BaSrZr2O6 (#123) ((110) biaxial strain, ε = -0.8%) was studied in GGA-PBE, where its average volume per atom equals 15 Å³ per atom.
SnGeSiN4 (#11) ((001) biaxial strain, ε = -2%) was studied in MACE-MPA-0+D3(BJ) (machine-learned potential), where its average volume per atom equals 13 Å³ per atom.
Within CHGNet 0.3.0 (machine-learned potential), CoNi2Si6 (#139) is found to have an average volume per atom of 13 Å³ per atom.
Cs2HgTe (#225) was studied in PBE+D3(BJ), where its average volume per atom equals 44 Å³ per atom.
Within GGA-PBEsol, InAl5N6 (#156) (at p = 15 GPa) is found to have an average volume per atom of 10 Å³ per atom.
Nb2VN3 (#8) (uniaxially strained by +2% along [001]) was studied in GGA-PBE, where its average volume per atom equals 10 Å³ per atom.
Zr2MnCoSe2 (R3m) was studied in MACE-MPA-0 (machine-learned potential), where its average volume per atom equals 17 Å³ per atom.
HfF2Br2 (#65) was studied in PBE+D3(BJ), where its average volume per atom equals 28 Å³ per atom.